sinoite (disilicon dinitride oxide) (+1% uniaxial strain along [010]) was studied in HSE06@PBE, where its theoretical band gap equals 6.4 eV.